When silver indium tin antimonide (Ag4In2SnSb) (space group Pmm2) (P = 6 GPa) is calculated with LAK, the average volume per atom is 21.8 Å^3/atom.